Q: What does DFT (PBEsol) give for Ba2CaTi3O9 (Cmmm, #65) (shear strain of +3.6% between the [001] and [100] directions)?
A: The mean nearest-neighbor separation is 2.111 angstrom, the minimum distance from Ti to its nearest neighbors is 1.942 angstrom and the longest Ti–neighbour distance in the first coordination sphere is 1.998 angstrom.

Q: What does DFT (PBEsol) give for CoNi3 (R-3m, #166) (+3% equibiaxial strain in (0001), other strain components zero)?
A: The mean nearest-neighbor separation is 2.471 angstrom, the minimum distance from Ni to its nearest neighbors is 2.464 angstrom and the longest Ni–neighbour distance in the first coordination sphere is 2.518 angstrom.

Task: estimate the DFT (r2SCAN) result for Sr2ZrFeO6 (Fm-3m) (remark: doubtful).
Answer: mean nearest-neighbor separation 2.078 angstrom, lattice constant a 7.882 angstrom and average nearest-neighbor distance at the 6-coordinate Zr site 2.064 angstrom

Task: estimate the PBE+D3(BJ) result for Nb2O3Se (P3m1, #156) (+3% equibiaxial strain in (0001), other strain components zero).
Answer: mean nearest-neighbor separation 2.201 angstrom, minimum distance from O to its nearest neighbors 2.072 angstrom and longest O–neighbour distance in the first coordination sphere 2.308 angstrom

Task: estimate the DFT (PBEsol) result for ordered Sn0.3125Ge0.3125Si0.375 (Cm, #8) (+2.25% equibiaxial strain in (001), other strain components zero).
Answer: mean nearest-neighbor separation 2.513 angstrom, minimum distance from Sn to its nearest neighbors 2.589 angstrom and longest Sn–neighbour distance in the first coordination sphere 2.792 angstrom

Task: estimate the DFT (PBE) result for a 2D sheet of PbO2.
Answer: mean nearest-neighbor separation 2.241 angstrom, distance between the outermost atomic planes 2.128 angstrom, lattice constant a 3.416 angstrom and average nearest-neighbor distance at the 6-coordinate Pb site 2.241 angstrom

Q: What does DFT (PBE) give for SrGeMoO6 (P312) (-2.25% biaxial strain in the (11-20) plane, other dimensions held)?
A: The mean nearest-neighbor separation is 1.972 angstrom, the minimum distance from Mo to its nearest neighbors is 1.912 angstrom and the longest Mo–neighbour distance in the first coordination sphere is 1.930 angstrom.

Task: estimate the DFT (r2SCAN) result for Zr5Sn3O (P6_3/mcm, #193) (shear strain of +6.75% between the [0001] and [1-100] directions).
Answer: mean nearest-neighbor separation 2.641 angstrom, minimum distance from Sn to its nearest neighbors 2.884 angstrom and longest Sn–neighbour distance in the first coordination sphere 3.794 angstrom

Task: estimate the DFT (PBE) result for Mg4Cd3O7 (R-3m, #166) (keeping the Mg4Zn3O7 lattice).
Answer: mean nearest-neighbor separation 2.128 angstrom and average nearest-neighbor distance at the 6-coordinate Cd site 2.248 angstrom

Q: What does DFT (PBEsol) give for a 2D sheet of ordered GaTeCl0.5I0.5 (+3% in-plane biaxial strain)?
A: The mean nearest-neighbor separation is 2.467 angstrom, the distance between the outermost atomic planes is 5.491 angstrom, the minimum distance from Ga to its nearest neighbors is 2.206 angstrom and the longest Ga–neighbour distance in the first coordination sphere is 2.689 angstrom.

Q: What does DFT (r2SCAN) give for ordered Ba0.5Ca0.5HfO3 (P4/mmm, #123) (keeping the BaSrHf2O6 lattice)?
A: The mean nearest-neighbor separation is 2.223 angstrom and the average nearest-neighbor distance at the 12-coordinate Ca site is 2.883 angstrom.

Q: What does DFT (PBEsol) give for body-centered cubic Ti (remark: doubtful)?
A: The mean nearest-neighbor separation is 2.778 angstrom and the average nearest-neighbor distance at the 8-coordinate Ti site is 2.778 angstrom.

Q: What does DFT (PBE) give for BaIn4Si3 (P4/mmm) (+2.4% uniaxial strain along [100], other dimensions held)?
A: The mean nearest-neighbor separation is 2.889 angstrom, the minimum distance from Ba to its nearest neighbors is 3.612 angstrom and the longest Ba–neighbour distance in the first coordination sphere is 3.833 angstrom.

Q: What does DFT (PBEsol) give for α-Li2O (+1.6% equibiaxial strain in (111), other strain components zero)?
A: The mean nearest-neighbor separation is 1.986 angstrom, the minimum distance from O to its nearest neighbors is 1.986 angstrom and the longest O–neighbour distance in the first coordination sphere is 2.014 angstrom.

Task: estimate the DFT (PBE) result for a 2D sheet of MoSSe (uniaxial strain ε_xx = +3.6%, x ∥ shortest lattice vector).
Answer: mean nearest-neighbor separation 2.448 angstrom, distance between the outermost atomic planes 3.203 angstrom, minimum distance from Mo to its nearest neighbors 2.410 angstrom, longest Mo–neighbour distance in the first coordination sphere 2.554 angstrom and in-plane strain perpendicular to the loading direction -0.905 %

Q: What does DFT (PBEsol) give for CaTe (Fm-3m, #225) (keeping the SrTe lattice)?
A: The mean nearest-neighbor separation is 3.308 angstrom and the average nearest-neighbor distance at the 6-coordinate Ca site is 3.308 angstrom.